1. RuSiO4 in I41md, No. 109: DFT-HSE06 calculated smallest direct gap 2.12 eV
2. K3P11 in Pbcn: DFT-HSE06 calculated smallest direct gap 2.64 eV
3. Nd2NI3 in P-1, No. 2: DFT-HSE06 (remark: 4f levels left out) calculated smallest direct gap 3.49 eV
4. FeMoCl6 in P-31m: r2SCAN+U+rVV10 calculated smallest direct gap 1.79 eV